According to r²SCAN, ScNiRh4Ga2 (space group P4/mmm) has a formation energy of -0.7 eV atom⁻¹. According to r²SCAN, Ir$_6$CoTi (space group P4/mmm, No. 123) has a mean Bader basin volume V$_{Bader}$ of Ti of 8.2 Å3, a mean Bader basin volume V$_{Bader}$ of Co of 9.3 Å3 and a mean Bader basin volume V$_{Bader}$ of Ir of 15.7 Å3. According to r²SCAN+rVV10, Cs2ThBr5Cl (space group I4mm) has a VB1–VB2 splitting of 0.03 eV. According to r²SCAN, AuFe$_2$Y$_5$ (space group I4/mcm, No. 140) has a 4d-projected electron count per Y site in the occupied bands of 2.1, an occupied Y 4d band centre relative to E$_F$ of -1.58 eV, a 3d-projected electron count per Fe site in the occupied bands of 6.8, an occupied Fe 3d band centre relative to E$_F$ of -2.36 eV, a 5d-projected electron count per Au site in the occupied bands of 9.5 and an occupied Au 5d band centre relative to E$_F$ of -5.00 eV. At the r²SCAN level, InLiNa$_2$F$_6$ (space group P2$_1$/c, No. 14) shows a mean atoms-in-molecules (AIM) charge on Na of 0.91 e, a mean atoms-in-molecules (AIM) charge on Li of 0.92 e, a mean atoms-in-molecules (AIM) charge on In of 2.16 e and a mean atoms-in-molecules (AIM) charge on F of -0.82 e. According to r²SCAN, Al$_2$CuHf (space group Cmcm, No. 63) has a N_5d(E$_F$) of Hf in states/(eV·Hf atom) of 1.44, a N_3d(E$_F$) of Cu in states/(eV·Cu atom) of 0.18 and a N_3p(E$_F$) of Al in states/(eV·Al atom) of 0.31. According to r²SCAN+U, MgTi8O16 (space group P1) has a shear modulus of 70.5 GPa, an E of 183 GPa, a Poisson's ratio of 0.30, a crystallographic density D$_x$ of 4.07 g cm⁻³, a bulk modulus of 140 GPa and a universal anisotropy index (5G_V/G$_R$ + K$_V$/K$_R$ − 6) of 0.78. At the r²SCAN level, Ir$_3$Zr$_2$Sc$_2$ (space group R$\bar{3}$m, No. 166) shows a N_3d(E$_F$) of Sc in states/(eV·Sc atom) of 0.35, a N_4d(E$_F$) of Zr in states/(eV·Zr atom) of 0.40 and a N_5d(E$_F$) of Ir in states/(eV·Ir atom) of 0.12.